HSE06 hybrid DFT run on hexagonal La2O3 (space group P-3m1), Al on La's site next to Zr on La's site, in its lowest form at each charge (remark: not checked against measurements) finished: Fermi level above E_V at which the stable charge state changes between +1 and -1, for a hydrostatic volume change of -1.5% = 4.675 eV, Fermi level above E_V at which the stable charge state changes between +1 and -1, for a hydrostatic volume change of +1.5% = 4.647 eV, ε(+1/-1) − E_VBM at -2% biaxial (001) strain = 4.805 eV, ε(+1/-1) − E_VBM at +2% biaxial (001) strain = 4.457 eV, (+1/-1) charge transition level above the VBM at -1% strain under uniaxial stress along [100], most favorable defect orientation = 4.631 eV, (+1/-1) charge transition level above the VBM at +1% strain under uniaxial stress along [100], most favorable defect orientation = 4.607 eV
HSE06 hybrid DFT run on BN (space group F-43m), defect pair of a substitutional Si impurity at the B site and a substitutional S impurity at the N site (SiB–SN), in its lowest form at each charge (remark: the pair may not be bound; not checked against measurements) finished: Fermi level above E_V at which the stable charge state changes between +1 and 0, for a hydrostatic volume change of -1.5% = 4.799 eV, Fermi level above E_V at which the stable charge state changes between +1 and 0, for a hydrostatic volume change of +1.5% = 4.643 eV, charge transition level ε(+1/0) relative to the VBM at -2% biaxial strain in the (001) plane, most favorable defect orientation = 4.435 eV, charge transition level ε(+1/0) relative to the VBM at +2% biaxial strain in the (001) plane, most favorable defect orientation = 4.223 eV, (+1/0) charge transition level above the VBM at -1% strain under uniaxial stress along [110], most favorable defect orientation = 4.596 eV, (+1/0) charge transition level above the VBM at +1% strain under uniaxial stress along [110], most favorable defect orientation = 4.529 eV